Calculated properties

Cu3VSe4 [P-43m] by r2SCAN meta-GGA → r2SCAN-calculated ε_inf 8.02
cubic Lu₂HgS₄ [Fd3̄m, no. 227] by r²SCAN+rVV10 → calculated VBM–CBM gap 0.60 eV
tetragonal Pu₂Ni₂Sn [P4/mbm, no. 127] by r2SCAN meta-GGA → magnetic moment 0.00 Bohr magnetons per atom
BaCu2S2 [Pnma], interstitial H by r²SCAN, against HSE06's band edges → defect donor level below the conduction band edge 1.17 eV, Hi acceptor level above the VBM 1.16 eV, depth of the deepest CTL from the closest band edge 0.92 eV
LaAlSi3 [I4mm], (103) surface by r2SCAN meta-GGA → surface energy σ 0.78 J/m^2
TmNiGe3 [Cmmm] by r2SCAN meta-GGA (remark: 4f moments left out) → magnetic moment 0.00 Bohr magnetons per atom
SrUN2 [R-3m] by r2SCAN meta-GGA → theoretical density 8.84 g cm⁻³, signed distance to the hull of all other phases (positive above) 14 meV atom⁻¹, E_coh per atom 5.61 eV atom⁻¹, DOS(EF) 0.54 per eV per atom
tetragonal TbNi₂Sb₂ [P4/nmm, no. 129], (100)-oriented surface by r2SCAN meta-GGA (remark: on (100), C next to Ni, H to Ni and Tb) → r2SCAN final-state (FS) energy of CH₄ split into neighbouring adsorbates 0.38 eV
LaRu3Si2 [P6/mmm] by DFT (PBE) → theoretical density 8.18 g cm⁻³, signed distance to the hull of all other phases (positive above) 97 meV atom⁻¹, E_coh per atom 6.23 eV atom⁻¹, DOS(EF) 0.96 per eV per atom
4H-SiC, doped with 10^20 cm⁻³ Al, grown at 2100 °C with anion share 1 by our DFT code (r²SCAN) → log10 p (cm^-3) 19.40, acceptor binding energy 0.160 eV, dopant chemical potential relative to saturation -0.582 eV
WS2, doped with 10^20.7 cm⁻³ Nb, grown at 1100 °C with anion share 1 and 10^−4 bar of hydrogen, annealed at 600 °C by VASP (PBEsol with hybrid band edges) (remark: hydrogen from H2 or its compound with the anion, whichever gives it the lower chemical potential; in holes, at the solubility limit) → log10 doping limit (cm⁻³) 20.42
tetragonal YPd₂P₂ [I4/mmm, no. 139] by r²SCAN+rVV10 → mean atomic volume 16.3 Å3/atom
GaN: GaN with 1 F, 1 O and 2 H added, and 1 Ga and 1 N removed, in charge state −1, structure 1f79ad by our DFT code (PBEsol) → energy difference ΔE with respect to the starting configuration 0.07 eV
cubic Ta₄Ni₂C [Fd3̄m, no. 227] by r2SCAN meta-GGA → ΔHf -0.47 eV atom⁻¹
hexagonal FeNiP [P6̄2m, no. 189], (112̄1)-oriented surface by RPBE → RPBE ΔE_ads(*H) -0.44 eV
CsCl-type CoBe, (310)-oriented surface, spin polarization neglected by DFT (PBE) → work function φ 4.49 eV
tetragonal Na₄SiS₄ [P4̄2₁c, no. 114] by r2SCAN meta-GGA → ΔHf -1.26 eV atom⁻¹
YPd [Cmcm] by DFT-LDA → theoretical density 7.76 g cm⁻³, DOS(EF) 0.63 per eV per atom
Au(111) with a top layer of Au₃In (temp. 300 °C, pressure 100 Pa) by VASP (RPBE) (remark: counted from water less hydrogen) → energy of oxygen in the adsorbed state 2.26 eV
tetragonal Li₃AgTe₂ [I4̄2d, no. 122], Hᵢ by the study of a defect (r²SCAN, against HSE06's band edges) → defect formation energy of interstitial hydrogen in the +1 charge state for EF at the top of the valence band 1.14 eV, defect formation energy at mid-gap under the most favorable growth conditions 2.02 eV
tetragonal AcRhSi₃ [I4mm, no. 107], (101)-oriented surface by r2SCAN meta-GGA → surface energy σ 1.40 J/m^2
Si: the Si(001) surface with 1 Cl, 1 P and 4 H added, structure af28bd by our DFT code (PBEsol) → energy difference ΔE with respect to the starting configuration -4.57 eV
monoclinic LiAgO₂ [P2₁/c, no. 14] by r²SCAN+rVV10 → ΔHf -0.90 eV atom⁻¹
threefold vacancy beside Nb and Al in HfO2 at Δμ(O) = −4 eV by our DFT code (r²SCAN, Freysoldt) → thermal trap depth (1st electron) 1.94 eV, U parameter of the defect centre 0.515 eV, E_binding 0.787 eV